{"compound": "gas-phase reaction CH2CCHC(CH2)OH → CH2CCCCH2 + H2O", "method": "optB88-vdW//PBE0-D3(BJ)", "remark": "not checked against measurements", "reaction enthalpy Δ_rH at T = 298 K [kJ mol⁻¹]": 117.2}
{"compound": "InGaZnO4 (amorphous, quench rate = 3 K/ps)", "system": "Zn atom (bonded to 5 O; 3.77 Å from the defect) at an O vacancy holding one H (charge -1; as H on metal; the missing O was bonded to 3 In; nearest metals In at 1.6 Å, In at 2.1 Å, In at 2.2 Å, Ga at 2.9 Å and Ga at 3.5 Å)", "method": "LAK on r²SCAN geometries", "remark": "such values missed their lab check; a learned potential made the glass; metals trap two of the electrons, and in HSE06 such forms are almost never as stable as charge +1", "⁶⁷Zn quadrupolar coupling constant C_Q [MHz]": 21.7}
{"compound": "wurtzite AlN", "system": "H_i-H_i pair, in its lowest form at each charge", "method": "DFT-HSE06", "remark": "not checked against measurements", "algebraically smallest eigenvalue of P_ij, the elastic dipole tensor, in the 0 charge state (positive if the crystal expands) [eV]": 5.9, "intermediate eigenvalue of the elastic dipole tensor in charge state 0 (positive for lattice expansion) [eV]": 5.9, "largest principal value of the elastic dipole tensor in charge state 0 (positive for lattice expansion) [eV]": 6.3}
{"compound": "tungstenite (WS2)", "space_group": "P63/mmc", "system": "Zr_W defect", "method": "r²SCAN+rVV10 with HSE06 band edges", "remark": "less sure for a partly filled d or f shell", "double acceptor level (−/2−) above E_v [eV]": 0.81, "double acceptor level (−/2−) below E_c [eV]": 0.77}
{"compound": "gaseous MoFCl", "system": "name: chlorofluoromolybdenum", "method": "binary-encounter-Bethe (BEB) theory on Hartree-Fock orbitals with an ωB97M-V threshold", "remark": "not checked against measurements; Hartree-Fock's electronic state may differ from DFT's", "maximum total ionisation cross section by electron impact [Å²]": 8.64, "electron energy at which the ionization cross section peaks [eV]": 80}
{"compound": "SiH3I_ads → SiH3_ads + I_ads on silicon-terminated CoSi2(111)", "method": "rev-vdW-DF2", "remark": "this method missed its lab check", "activation barrier relative to the adsorbed reactant [eV]": 0.51, "transition-state energy referenced to the vapor-phase reactant [eV]": 0.12}
{"compound": "Al3Ti", "space_group": "I4/mmm", "system": "0.2 at.% excess Al, D022 structure", "method": "PBEsol + transition-state theory with r²SCAN vibrations", "remark": "the same calculation in r2SCAN missed its lab check on diffusion in compounds; a lower path may exist", "E_a(Al, ∥ c, 300 °C) for net transport, non-tracer [eV]": 3.55, "log10 D_Al (cm²/s) at 100 °C, ∥ c, net transport, not tracer": -48.5, "log10 D_Al (cm²/s) at 300 °C, ∥ c, net transport, not tracer": -31.8, "log10 D_Al (cm²/s) at 400 °C, ∥ c, net transport, not tracer": -27.1}
{"compound": "transition structure for CoH(CH3)(CO)2(NO) formation from Co(CO)2(NO) and CH4 by gas-phase oxidative addition", "system": "singlet path", "method": "ωB97X-D3(BJ)", "remark": "spin-contaminated", "C-H distance (breaking bond) [Å]": 2.01, "breaking-bond C-H MBO": 0.16, "d(Co–C) of the forming bond [Å]": 2.04, "Mayer bond order of the developing cobalt–carbon bond": 0.79, "d(Co–H) of the forming bond [Å]": 1.45, "Mayer bond order of the developing cobalt–hydrogen bond": 0.69}
{"compound": "gas-phase conversion of GeH4 to GeH3SiH3 via silylation by SiH4 with release of H2", "method": "ωB97M-V//ωB97X-D3(BJ)", "remark": "not checked against measurements", "enthalpy change of the reaction at 298 K [kJ mol⁻¹]": 2.4, "Gibbs free energy of reaction at 100 °C and 1 bar [kJ mol⁻¹]": 2.3, "Gibbs free energy of reaction at 200 °C and 1 bar [kJ mol⁻¹]": 1.7, "Gibbs free energy of reaction at 300 °C and 1 bar [kJ mol⁻¹]": 0.6, "Gibbs free energy of reaction at 400 °C and 1 bar [kJ mol⁻¹]": -0.7}
{"compound": "beryllium-doped HfO2 in the polar Pca2_1 phase, Be on 3.12% of cation sites with compensating V_O on 1.56% of O sites", "system": "(001) film at +2% biaxial strain, one quasi-random Hf31BeO63 cell", "method": "r²SCAN+rVV10", "theoretical density [g cm⁻³]": 9.974, "effective polar phonon frequency [cm-1]": 285}
{"compound": "SiCl3 adsorbed on Si-terminated C54-TiSi2(111) precovered with 8.8 Si per nm²", "system": "1.36 nm² cell", "method": "rev-vdW-DF2", "net atoms-in-molecules (AIM) charge of the adsorbate [e]": -0.14, "adsorbate-induced work function change [eV]": 0.10, "harmonic ν_max of the adsorbate [cm-1]": 551}
{"compound": "hafnon (HfSiO4)", "system": "B_Hf defect, with the pure elements as reservoirs", "method": "r²SCAN with HSE06 band edges", "remark": "not checked against measurements", "formation energy with the Fermi level at midgap [eV]": 8.31, "most stable charge state with the Fermi level at midgap [e]": -1}
{"compound": "an O vacancy in amorphous In-Ga-Zn oxide (In:Ga:Zn = 4:1:1)", "system": "mean over sites, Fermi level at the conduction band minimum, against ½O2", "method": "DFT-HSE06", "remark": "a learned potential made the glass; not checked against measurements", "ΔE_f (charge +2) [eV]": 2.62}
{"compound": "the reaction SiClOH* → OH* + SiCl* on Ru/Si-terminated CsCl-type RuSi(110)", "method": "harmonic transition-state theory on r²SCAN+rVV10//rev-vdW-DF2", "remark": "the same calculation in rev-vdW-DF2 missed its lab check on barriers", "log10(k_f/s⁻¹) at 200 °C": -1.9, "log10(k_f/s⁻¹) at 300 °C": 0.5, "log10(k_f/s⁻¹) at 400 °C": 2.3, "log10 of the reverse rate constant in s⁻¹ at 300 °C, per site at unit coverages": 7.7}
{"compound": "Cp adsorbed on Al/Sc-terminated Al3Sc(111)", "method": "optB88-vdW//rev-vdW-DF2", "remark": "the same calculation in rev-vdW-DF2 missed its lab check", "ΔE_f [CH4(g)/H2(g) reference] [eV]": 4.32}
{"compound": "the reaction AlClI* → AlCl* + I* on Al/Ni-terminated NiAl(110)", "method": "optB88-vdW//rev-vdW-DF2", "remark": "this method puts whole depositions too far uphill", "ΔE_r (each adsorbed species calculated separately) [eV]": -0.06}
{"compound": "decomposition of surface-bound CH3C(O)O to surface-bound CH3CO and oxygen adatom on Cu(111)", "method": "r²SCAN+rVV10//rev-vdW-DF2", "remark": "the same calculation in rev-vdW-DF2 missed its lab check", "activation barrier relative to the adsorbed reactant [eV]": 1.77}
{"compound": "bare Ge(100), with buckled dimers (p(2×2))", "system": "reaction SiH3Cl → SiH3* + Cl*, 1.28 nm² cell", "method": "optB88-vdW//r²SCAN+rVV10", "remark": "not checked against measurements", "E(adsorbed products) − E(separated reactants) [eV]": -1.15}
{"compound": "wurtzite Al0.67Sc0.33N(0001) film sandwiched between two Pt(111) electrodes under short-circuit boundary conditions", "system": "8 cation planes thick, ordered alloy with zigzag chains of the rarer cation, fcc Pt strained to fit the film, abrupt single-domain model, with 1/3 N removed for each outermost cation at its top interface", "method": "PBEsol on r²SCAN+rVV10 geometries", "remark": "not checked against measurements; a band edge may be pinned at the Fermi level", "shift in the average of the top and bottom electron barriers on switching the polarization from down to up [eV]": -0.88}
{"compound": "non-crystalline In–Ga–Zn oxide with [In]:[Ga]:[Zn] = 1:2:1", "system": "O atom (bonded to 3 Ga; 2.97 Å from the defect) at an O vacancy holding two H (charge 0; as two H on metals; the missing O was bonded to 1 In, 2 Ga and 1 Zn; nearest metals Ga at 1.8 Å, Ga at 2.1 Å, In at 2.1 Å, Zn at 2.6 Å and Zn at 3.6 Å)", "method": "HSE06 on r²SCAN geometries", "remark": "such values missed their lab check; a learned potential made the glass", "¹⁷O QCC (C_Q) [MHz]": 5.91}
{"compound": "the aqueous conversion of [Y(OH)4(H2O)2]⁻ (distorted octahedral, singlet) to [Y(OH)4]⁻ (tetrahedral, singlet)", "system": "balanced by liquid water", "method": "ωB97M-V/SMD//B3LYP-D4 with no outer waters", "remark": "not checked against measurements", "standard Gibbs energy change at 25 °C [kJ mol⁻¹]": -7.6}
{"compound": "bare anatase TiO2(101)", "system": "etch step *OH + *OH → *O + H2O(g) (H2O forming from OH and a neighbouring OH; once the site has reacted with 2 HCl), 1.16 nm² cell", "method": "RPBE//r²SCAN+rVV10", "remark": "not checked against measurements", "E_des(product) [eV]": 0.14}
{"compound": "CO adsorbed on Ni(111)", "method": "rev-vdW-DF2", "remark": "this method missed its lab check on binding energies", "Gibbs free energy change on adsorption (harmonic) at 200 °C and 10 Pa [eV]": -0.83, "Gibbs free energy change on adsorption (harmonic) at 300 °C and 10 Pa [eV]": -0.60, "Gibbs free energy change on adsorption (harmonic) at 400 °C and 10 Pa [eV]": -0.36}
{"compound": "Co(0001) clean surface", "system": "reaction MoCl5 → MoCl4* + Cl* (dissociative adsorption), 0.84 nm² cell", "method": "r²SCAN+rVV10", "zero-point correction to ΔE_rxn, from the separated reactants to the product [eV]": 0.00}